DFT results

Compound; Case; Method; Remark; Mixing enthalpy ΔH_mix with respect to Sb2OS2 and Bi2OS2 in the same 2D structure [meV/atom]
BiSbOS2; 2D form; HSE06+D3(BJ); doubtful: it includes the strain energy of another functional's geometry; 4.687